DFT results

formula, space group, case, theory, remark, WF [eV]
Ru4FeGa5, P4/mmm, "(101) surface, 11.7 Å film", HSE03, doubtful, 3.91
Sn3BiTe4, No. 166, "(10-10) facet, 5.3 Å thick", PBEsol, -, 3.93
Hf2Ni2Au, No. 127, "(100) facet, 6.9 Å thick", PBEsol, -, 3.86
Sc2NiGa, -, "slab model of the (110) surface, film thickness ~9 Å, plane indexed on the ordered lattice, Pd replacing the outermost Ni atoms", PBEsol, -, 3.84
Ru4CuAl5, No. 83, "(101) facet, 11.0 Å thick", PBEsol, -, 4.28
TiNb2Ge6, C222, "(001) surface, 20.3 Å film", HISS, -, 4.25
NbV2C, No. 63, "(010) facet, 8.8 Å thick", vdW-DF3-opt1, -, 4.11
NbW4S5Se5, -, sheet, LDA, doubtful, 5.78
Ta4Mo, No. 166, "(0001) facet, 14.1 Å thick", r2SCAN, -, 3.60
BaSrCuGe, No. 160, "(11-20) facet, 10.8 Å thick", r2SCAN, -, 2.66
Nb2Pt2SeS3Te4, -, nanosheet, PBEsol, doubtful, 4.47
SnSeTe, No. 12, "(110) facet, 7.6 Å thick", PBEsol, -, 4.83
PdHg, No. 198, "(001) facet, 10.4 Å thick", HSEsol+SOC, -, 4.72
MgYPd2, No. 123, "(110) facet, 9.5 Å thick", HSE06, -, 3.54
Rh2Co3Ni, No. 156, "(11-20) facet, 7.7 Å thick", r2SCAN, -, 4.45
Cu4As, No. 87, "(100) facet, 8.7 Å thick", BEEF-vdW, -, 4.57
BaCuCrTe3, No. 11, "(010) facet, 10.5 Å thick", r2SCAN+rVV10, -, 4.10
Ti2NiAl3, P63/mmc, "(10-10) surface, 13.2 Å film", LDA, doubtful, 4.09
Sc5Bi4Se, -, "slab model of the (001) surface, ≈15-Å-thick layer, indices in the ordered crystal's lattice basis", optPBE-vdW, -, 4.12
CdPSe2S, -, "Br on the Se site in a sheet, 1 in every 12 substituted", r2SCAN, doubtful, 5.45
CaAuSb, P63mc, "(10-10) surface, 16.1 Å film", PBEsol, -, 4.10
LaRhNiSnSb, No. 129, "(100) facet, 6.6 Å thick", r2SCAN, -, 3.93
VNi2Al, Fm-3m, "(110) surface, 4.1 Å film", mBEEF, -, 4.81
SrCaGa2, -, "slab model of the (010) surface, ≈8-Å-thick layer, indices in the ordered crystal's lattice basis", TM, -, 2.79
YbPb, No. 123, "(101) facet, 11.0 Å thick", r2SCAN+D3(BJ), -, 3.76
ZrNbO4, No. 109, "(110) facet, 7.2 Å thick", PBEsol, -, 4.18
TiAl, Pmma, "(010) surface, 17.4 Å film", HSE06, -, 4.02
rhodium monoarsenide, -, "slab model of the (100) surface, thickness ≈ 11 Å", HSE06, -, 5.05
Ni2AuSn, No. 139, "(101) facet, 13.2 Å thick", HSE06, -, 4.65
Ti2ZnO, No. 63, "(001) facet, 6.2 Å thick", LDA, -, 3.87
Sc2SbSe, No. 59, "(001) facet, 6.9 Å thick", r2SCAN, -, 4.48
La5InSe4, No. 87, "(100) facet, 9.7 Å thick", PBEsol, -, 2.83